First-principles data

BiInSe$_3$ (space group R3m), $\mathrm{Va_{Se}}$, Wyckoff site 3a, x = 0, y = 0, z = 0.82 | DD-RSH-CAM (remark: further charges may be stable) | transition level above valence band (+2/0) 0.97 eV | transition level below conduction band (+2/0) 0.27 eV
stannite-type copper zinc tin sulphide, $\mathrm{Zn_{Sn}}$ | HSE06 (remark: further charges may be stable) | transition level above valence band (-1/-2) 0.56 eV | transition level below conduction band (-1/-2) 0.60 eV
Cu$_2$InBSe$_4$ (space group I$\bar{4}$), $\mathrm{Se_{In}}$ | HSE06 | transition level above valence band (-2/-3) 1.58 eV | transition level below conduction band (-2/-3) 0.13 eV
Ba2Mg(BO3)2 (space group R-3m), B vacancy | HSE06 (remark: further charges may be stable) | transition level above valence band (+1/-1) 2.21 eV | transition level below conduction band (+1/-1) 4.40 eV | transition level above valence band (-1/-3) 2.43 eV | transition level below conduction band (-1/-3) 4.17 eV
NaCl-type strontium monoxide, $\mathrm{Gd_{Sr}}$ | r²SCAN with HSE06 band edges (remark: further charges may be stable; 4f levels left out) | transition level above valence band (+1/0) 4.77 eV | transition level below conduction band (+1/0) 0.02 eV
triclinic La$_2$W$_2$O$_9$, $\mathrm{W_{i}}$ | r²SCAN with HSE06 band edges | transition level above valence band (+1/0) 3.73 eV | transition level below conduction band (+1/0) 0.76 eV
CaV2O6 (space group C2/m), interstitial Ca | r²SCAN with HSE06 band edges (remark: further charges may be stable) | transition level above valence band (+2/+1) 3.30 eV | transition level below conduction band (+2/+1) 1.20 eV
rock-salt aluminium nitride, $\mathrm{Al_{i}}$ | r²SCAN with HSE06 band edges (remark: further charges may be stable) | transition level above valence band (+3/+2) 3.08 eV | transition level below conduction band (+3/+2) 2.98 eV | transition level above valence band (+2/+1) 4.08 eV | transition level below conduction band (+2/+1) 1.97 eV | transition level above valence band (+1/-1) 5.14 eV | transition level below conduction band (+1/-1) 0.92 eV
CuAu-ordered Ga2SbAs (space group P-4m2), Sb vacancy | DD-RSH-CAM (remark: further charges may be stable) | transition level above valence band (+1/-1) 0.04 eV | transition level below conduction band (+1/-1) 0.65 eV
Si2N2O (space group Cmc21), C on N's site next to O on N's site | r2SCAN (remark: C_N–O_N(0) is lower with its parts further apart) | transition level above valence band (+1/0) 1.24 eV | transition level above valence band (0/-2) 4.52 eV
rhombohedral lanthanum aluminium oxide (space group R$\bar{3}$c), $\mathrm{Mg_{Al}}$–$\mathrm{H_{i}}$ pair | HSE06 (remark: a level of Mg_Al–H_i may be missing) | transition level above valence band (+2/+1) 0.08 eV | transition level below conduction band (+2/+1) 5.38 eV | transition level above valence band (+1/0) 0.20 eV | transition level below conduction band (+1/0) 5.26 eV | transition level above valence band (0/-2) 4.45 eV | transition level below conduction band (0/-2) 1.01 eV
aktashite (Cu$_6$Hg$_3$As$_4$S$_{12}$), $\mathrm{As_{Cu}}$, Wyck. 9b, frac. coords. 0.03 0.6 0 | HSE06 (remark: further charges may be stable) | transition level above valence band (+2/+1) 0.16 eV | transition level below conduction band (+2/+1) 1.09 eV | transition level above valence band (+1/0) 0.34 eV | transition level below conduction band (+1/0) 0.91 eV
BaAg$_2$SnSeS$_3$ (space group P1), $\mathrm{F_{S}}$, Wyckoff site 1a, x = 0.56, y = 0.65, z = 0.48 | HSE06 | transition level above valence band (+1/-1) 0.40 eV | transition level below conduction band (+1/-1) 0.81 eV
Al$_4$SiO$_8$ (space group C2/m), $\mathrm{Al_{i}}$ | r²SCAN with HSE06 band edges | transition level above valence band (+3/+1) 3.17 eV | transition level below conduction band (+3/+1) 3.46 eV
amorphous W–O (25 at.% W and 75 at.% O), $\mathrm{H_{i}}$, mean across sites | r2SCAN (remark: the same calculation in HSE06 failed its lab check; a learned potential made the glass) | transition level above valence band (+1/0) 2.61 eV | transition level above valence band (0/-1) 2.69 eV | transition level above valence band (+1/-1) 2.65 eV
SrAgP (space group P63/mmc), interstitial Ag | DD-RSH-CAM | transition level above valence band (+1/0) 0.27 eV | transition level below conduction band (+1/0) 0.58 eV | transition level above valence band (0/-1) 0.29 eV | transition level below conduction band (0/-1) 0.56 eV
tetragonal copper cadmium germanium selenide, $\mathrm{Ge_{Cu}}$ | HSE06 (remark: further charges may be stable) | transition level above valence band (+2/+1) 0.04 eV | transition level below conduction band (+2/+1) 0.80 eV | transition level above valence band (+1/0) 0.85 eV | transition level below conduction band (+1/0) 0.00 eV
TbTaO4 (space group C2/c), W on Ta's site | r²SCAN with HSE06 band edges (remark: further charges may be stable; 4f levels left out) | transition level above valence band (+1/0) 4.02 eV | transition level below conduction band (+1/0) 1.69 eV | transition level above valence band (0/-1) 4.71 eV | transition level below conduction band (0/-1) 0.99 eV | transition level above valence band (-1/-3) 5.47 eV | transition level below conduction band (-1/-3) 0.23 eV
alpha-quartz germanium(IV) oxide, $\mathrm{P_{Ge}}$–$\mathrm{Y_{Ge}}$ pair | HSE06 | transition level above valence band (+1/0) 1.28 eV | transition level below conduction band (+1/0) 4.27 eV
Sr$_3$BN$_3$ (space group P4/mmm), $\mathrm{B_{i}}$ | HSE06 (remark: further charges may be stable) | transition level above valence band (+3/+2) 1.22 eV | transition level below conduction band (+3/+2) 0.11 eV | transition level above valence band (+2/+1) 1.28 eV | transition level below conduction band (+2/+1) 0.05 eV | transition level above valence band (+1/0) 1.31 eV | transition level below conduction band (+1/0) 0.01 eV
CsK2Sb (space group Fm-3m), interstitial H | DD-RSH-CAM | transition level above valence band (+1/-1) 1.48 eV | transition level below conduction band (+1/-1) 0.65 eV
Hf3N4 (space group C2/m), Ta on Hf's site, site 4i at 0.23 0 0.73 | r²SCAN with HSE06 band edges (remark: further charges may be stable) | transition level above valence band (+1/0) 1.88 eV
ferroelectric strontium bismuth niobium oxide, $\mathrm{Va_{Nb}}$ | r²SCAN with HSE06 band edges | transition level above valence band (+1/0) 0.77 eV
CdAl$_4$Sb$_4$S (space group R3m), $\mathrm{Va_{S}}$ | DD-RSH-CAM | transition level above valence band (+2/0) 0.15 eV | transition level below conduction band (+2/0) 1.30 eV
tetragonal PbTiO3 (space group P4mm), interstitial Fe | r²SCAN with HSE06 band edges (remark: further charges may be stable) | transition level above valence band (+4/+3) 0.36 eV
SrCuAs (space group P6$_3$/mmc), $\mathrm{Sr_{i}}$ | r²SCAN with HSE06 band edges (remark: further charges may be stable) | transition level above valence band (+2/+1) 0.25 eV | transition level below conduction band (+2/+1) 0.28 eV | transition level above valence band (+1/0) 0.49 eV | transition level below conduction band (+1/0) 0.04 eV
antifluorite dimagnesium stannide (space group Fm$\bar{3}$m), $\mathrm{H_{i}}$ | HSE06 (remark: further charges may be stable) | transition level above valence band (+1/-1) 0.06 eV | transition level below conduction band (+1/-1) 0.13 eV
octalithium plumbate (Li$_8$PbO$_6$) (space group R$\bar{3}$), $\mathrm{Pb_{i}}$ | r²SCAN with HSE06 band edges | transition level above valence band (+4/+2) 1.74 eV | transition level below conduction band (+4/+2) 2.35 eV
Ag$_2$SnGeS$_4$ (space group Pmn2$_1$), $\mathrm{In_{Sn}}$ | HSE06 | transition level above valence band (+1/0) 0.77 eV | transition level below conduction band (+1/0) 1.42 eV | transition level above valence band (0/-1) 0.94 eV | transition level below conduction band (0/-1) 1.25 eV
AsP$_5$ (space group Cm), $\mathrm{Si_{P}}$, Wyckoff site 2a, x = 0.6, y = 0, z = 0.7 | HSE06 | transition level above valence band (0/-1) 0.05 eV | transition level below conduction band (0/-1) 0.72 eV
aluminium orthovanadate (AlVO$_4$) (space group C2/m), vanadium antisite on the aluminum site | r²SCAN with HSE06 band edges | transition level above valence band (+2/+1) 2.37 eV | transition level below conduction band (+2/+1) 1.50 eV | transition level above valence band (+1/0) 2.58 eV | transition level below conduction band (+1/0) 1.29 eV | transition level above valence band (0/-1) 3.24 eV | transition level below conduction band (0/-1) 0.63 eV
Hf$_7$ZrO$_{16}$ (space group P1), $\mathrm{Nb_{Hf}}$, Wyckoff site 1a, x = 0.02, y = 0.02, z = 0.5 | r²SCAN with HSE06 band edges | transition level above valence band (+1/0) 3.98 eV | transition level below conduction band (+1/0) 1.93 eV | transition level below conduction band (0/-1) 1.52 eV